Computed values

formula & symmetry & system & method & surface energy [J/m²] \\
\hline
CSi3(11-20) surface & R3m & 10.0 Å film & DFT-PBEsol & 1.0 \\